Computed values

- fluorite-type CoSi2: DFT (PBEsol) (remark: without LO-TO splitting) highest phonon wavenumber at q = 0 (without LO–TO splitting) 343 cm⁻¹
- In4B4As3Sb5 (Pmm2): PET-MAD-S 1.6 (machine-learned potential) volume 23.4 Å3/atom
- CaCuP (P6_3/mmc), ε_biax = -1.5% in the (0001) plane: DFT (r2SCAN) strain along the (0001) plane normal 1.102 %
- GeSi3C3Sn (P3m1), ε_biax = +1% in the (0001) plane: rev-vdW-DF2 theoretical E_gap 0.00 eV